Computed values

Crystal; Space group; Case; Method; Remark; Isotropic ¹⁷⁷Hf hyperfine coupling a [MHz]; Axial ¹⁷⁷Hf hyperfine coupling b (A∥ = a + 2b) [MHz]
monoclinic HfO₂; P2₁/c; strontium–tungsten complex (Sr(Hf)–W(Hf)), charge +1, spin 1/2, about C1 symmetry, nucleus: Hf with 7 O at 2.02 to 2.24 Å, 3.08 Å from the atom with the most spin; PBEsol on HSE06 geometries; "this charge is never the stable one; the isotropic part lacks core polarization"; -7.36; -0.32
hafnium zirconium oxide HfZrO₄; Pc; fluorine–yttrium complex (F(O)–Y(Hf)), polar orthorhombic phase, Hf and Zr in alternate (001) planes, charge -1, spin 1/2, on the O site with 1 Hf and 2 Zr at a mean 2.11 Å, about C1 symmetry, nucleus: Hf with 7 O at 2.06 to 2.23 Å, 3.39 Å from the atom with the most spin; HSE06; "hardly checked against measurements for such a metal; this charge is never the stable one; the isotropic part lacks core polarization"; 27.8; -0.84